V4Ta2TiZrGe4 in Pmm2 (superlattice with a 1 + 1 repeat) was studied in r2SCAN-L (remark: doubtful: it includes the strain energy of another functional's geometry), where its ΔHf equals -0.49 eV/atom.
Within r2SCAN-L, LiMgYAg in F-43m (1 + 1 superlattice) (remark: doubtful: it includes the strain energy of another functional's geometry) is found to have a ΔHf of -0.04 eV/atom.
Within MS-B86bl, GaHf2C in R3m (remark: doubtful: it includes the strain energy of another functional's geometry) is found to have a ΔHf of -0.78 eV/atom.
Ba3STeSe in P2/m (superlattice with a 1 + 1 repeat) was studied in r²SCAN, where its ΔHf equals -2.28 eV/atom.
AlKSb in C2/m was studied in HSE, where its ΔHf equals -0.39 eV/atom.
SnPt2Co2U in P-4m2 (superlattice with a 2 + 2 repeat) was studied in PET-OMat-S (machine-learned potential), where its ΔHf equals -0.32 eV/atom.
Within r²SCAN, TiZrHfN in Cm (superlattice with a 2 + 2 repeat) is found to have a ΔHf of -1.03 eV/atom.
Within BEEF-vdW, PbRuNbLi in F-43m (remark: doubtful: it includes the strain energy of another functional's geometry) is found to have a ΔHf of -0.03 eV/atom.
CoCr3NbTa in P2/m (superlattice with a 1 + 1 repeat) was studied in r²SCAN (remark: doubtful: it includes the strain energy of another functional's geometry), where its ΔHf equals 0.07 eV/atom.
Within GGA-PBEsol, Ca2Al2Ga2SnGe in Cmm2 (2 + 2 superlattice) is found to have a ΔHf of -0.29 eV/atom.
GaPdZr in P63/mmc was studied in PET-OMAD-S (machine-learned potential), where its ΔHf equals -0.77 eV/atom.
Within SevenNet-0 (machine-learned potential), ScCsO2 in R-3m is found to have a ΔHf of -2.58 eV/atom.